Simulation summary

r2SCAN+rVV10//rev-vdW-DF2 run on Rh(CH₂CHCH₂)(CO)₂ on Si-terminated RhSi(011) (MnP prototype, axes b < a < c) (remark: the same calculation in rev-vdW-DF2 missed its lab check) finished: surface binding energy of the adsorbate, Eb (negative if bound) = -3.15 eV, formation energy w.r.t. Rh(s) + CH₄(g) + H₂O(g) + H₂(g) = 5.46 eV